With PBEsol on r2SCAN geometries, we obtain for one impact of a neutral 25 eV Ar atom on Si(100)(2×1)-H, one H per dimer atom, with F substituted for H at 3.4 nm⁻² (incident along the surface normal, on a trajectory passing 1.44 Å from the F atom 1.5 Å above the top and 1.75 Å from the Si atom at the top, substrate at 0 K) (remark: not checked against measurements; one trajectory, not a mean) a net energy change of the relaxed slab plus any departed species at rest, relative to the pristine slab and the free projectile of 2.21 eV.